Compound & Functional & Remark & Reaction energy E$_{rxn}$, non-interacting separate adsorbates [eV] \\
\hline
decomposition of chemisorbed or physisorbed TiHF to surface-bound TiF and H on N/Ti-terminated TiN(100) & RPBE//rev-vdW-DF2 & this method puts whole depositions too far uphill & 1.05 \\